First-principles data

Q: What does DFT-PBE give for Fe₂RhCo (Cmcm, #63) (under biaxial strain of -1.5% in the (001) plane) (remark: doubtful)?
A: The E_strain is 6.719 meV atom⁻¹.

Task: estimate the PET-OMat-S (machine-learned potential) result for Al2AsSb (R3m) (+1.2% shear strain between [0001] and [1-100]).
Answer: lowest ω_opt(Γ) (< 0 if imaginary) 58.37 cm-1

Q: What does PET-OMAD-S (machine-learned potential) give for AlWCO (P3m1, #156)?
A: The average volume per atom is 11.5 Å³/atom.

Task: estimate the rVV10 result for In₂ClI (Amm2, #38) (under biaxial strain of +3.6% in the (001) plane) (remark: doubtful).
Answer: mh* (harmonic average over directions) 0.384 mₑ

Task: estimate the MACE-MPA-0 (machine-learned potential) result for Ti₃Nb₂N₅ (R3̄m, #166).
Answer: incompressibility 276 GPa

Q: What does DFT-PBE give for CsAu₃PCl (P3m1, #156)?
A: The calculated band-gap energy is 0.59 eV.

Task: estimate the DFT (r2SCAN) result for Pb2SbBr (P3m1) (+0.75% biaxial strain in the (0001) plane).
Answer: average volume per atom 38.9 Å³/atom

Q: What does MACE-MPA-0+D3(BJ) (machine-learned potential) give for W₃MoTeSe₇ (Pm, #6) (under biaxial strain of +1.5% in the (001) plane)?
A: The average volume per atom is 21.6 Å³/atom.

Q: What does DFT-PBEsol give for TaWCr₂P₄ (Amm2, #38)?
A: The average volume per atom is 13.5 Å³/atom.

Task: estimate the PET-OMat-S (machine-learned potential) result for Co2CTe (Pmn21).
Answer: lowest ω_opt(Γ) (< 0 if imaginary) 97.10 cm-1

Task: estimate the DFT-PBE result for Al₄P₃As (P4̄m2, #115) (remark: without LO-TO splitting).
Answer: maximum zone-center phonon frequency (no LO-TO splitting) 451 cm-1

In experiments on unstrained AlP (zincblende, F-43m), the band gap is 2.41 eV (300 K, indirect).
Task: estimate the hybrid DFT (HSE06) result for wurtzite AlP (under +3.38% shear between [112̄0] and [0001]).
Answer: calculated band-gap energy 2.69 eV

Task: estimate the rev-vdW-DF2 result for WMo3S3Te5 (Pm) (remark: doubtful).
Answer: average electron effective mass 0.61 mₑ

Task: estimate the RPBE result for CoSi (Pmmn, #59).
Answer: density of states at the Fermi level 0.664 states/eV per atom, average Fermi velocity 2.769 10⁵ m/s, spin polarization ratio near the Fermi energy 19.41 % and largest atomic spin magnetic moment 0.397 μB

Q: What does revTPSS give for VMoSe5 (I4mm)?
A: The DOS near EF (about ±0.2 eV) is 0.654 states/eV per atom.

Q: What does DFT-PBEsol give for CoPt₄Al₇ (P2/m, #10) (under an applied pressure of 4 GPa)?
A: The average volume per atom is 16.4 Å³/atom.

Task: estimate the DFT-PBE result for AgBi2 (P21/m).
Answer: DOS near EF (about ±0.4 eV) 0.403 states/eV per atom

Task: estimate the PBE+D3 result for GaBSb2 (R3m) (remark: doubtful).
Answer: DOS near EF (about ±0.2 eV) 0.043 states/eV per atom

Task: estimate the DFT-PBE result for Ta₃Al₃C₅ (P6₃/mmc, #194).
Answer: DOS near EF (about ±0.4 eV) 0.249 states/eV per atom

Q: What does DFT-PBE give for Sr₂MnSi₃ (Pnnm, #58)?
A: The net magnetic moment μ is 0.00 μ_B/atom.

Q: What does PET-OMat-S (machine-learned potential) give for NiCuSn₂ (P6̄m2, #187) (remark: without LO-TO splitting)?
A: The maximum zone-center phonon frequency (no LO-TO splitting) is 241 cm-1.

Q: What does PET-OMAD-S+D3(BJ) (machine-learned potential) give for Al₂SeS (P6̄m2, #187) (under biaxial strain of -2.4% in the (0001) plane)?
A: The E_strain is 10.34 meV atom⁻¹ and the average in-plane normal stress (+ tensile, − compressive) is -3.317 GPa.

Task: estimate the DFT-PBE result for Ge3Si3N8 (Imm2).
Answer: distance from Ge to its farthest first-shell neighbor 2.014 Å

Task: estimate the MACE-MPA-0+D3(BJ) (machine-learned potential) result for Mo₂S₃Se (P3m1, #156) (-1% [11̄00] uniaxial strain).
Answer: E_strain 1.483 meV atom⁻¹ and uniaxial stress (tension positive) -2.593 GPa